Computed values

compound, symmetry, method, result
Sc3Au11, Immm, DFT-r2SCAN, imaginary dielectric function ε2 (interband only) at 0.5 eV 102; imaginary dielectric function ε2 (interband only) at 0.75 eV 67; imaginary dielectric function ε2 (interband only) at 1 eV 37; imaginary dielectric function ε2 (interband only) at 1.25 eV 24; imaginary dielectric function ε2 (interband only) at 1.5 eV 17; imaginary dielectric function ε2 (interband only) at 2 eV 12
Zr3Cu4Sn6, #139, DFT-r2SCAN, electronic density of states N(EF) with SO coupling 0.27 per eV per atom
Cs5IF4, #12, r2SCAN+rVV10, Cs 5p PDOS per atom integrated over occupied states 5.9; Cs 5p-band center vs. VBM (occupied states) -7.33 eV; I 5p PDOS per atom integrated over occupied states 5.7; I 5p-band center vs. VBM (occupied states) -0.91 eV; F 2p PDOS per atom integrated over occupied states 5.8; F 2p-band center vs. VBM (occupied states) -2.28 eV
Rb3Sn2(SO4)2Cl3, #12, DFT-r2SCAN, shear modulus 11.0 GPa; E-modulus 28.2 GPa; Poisson's ratio (μ) 0.28; density ρ 3.41 g/cc; K 20.1 GPa; universal elastic anisotropy index 0.71
MnSnOCl2, Cmcm, DFT-HSE06, max. abs. magnetic moment per Mn atom (within atomic spheres) 4.35 μB
LiAgCuCl4, #74, DFT-r2SCAN, closest Cu–Cl contact distance 2.27 angstrom; closest Li–Cl contact distance 2.51 angstrom; closest Ag–Cl contact distance 2.54 angstrom
RbKRuF6, #149, DFT-r2SCAN, Ru local moment 1.19 μB
SrAu8Bi3, #156, DFT-r2SCAN, mean Bader charge on strontium atoms 1.46 e; mean Bader charge on gold atoms -0.34 e; mean Bader charge on bismuth atoms 0.42 e
ordered TlHg0.5Zn0.5Cl3, #12, DFT-HSE06, theoretical band gap 2.9 eV
Rb4AgCl7, #12, DFT-HSE06, theoretical band gap 0.0 eV
Tl2Np2O7, #12, r2SCAN shifted to the HSE06 gap, b-axis refractive index at 589 nm 2.09; RI at 589 nm (close to the ab-plane normal) 2.27; index of refraction at 10° to the a-axis for a wavelength of 589 nm 2.33
Ta7(P2O7)8, P-1, DFT-HSE06, theoretical direct band gap 0.16 eV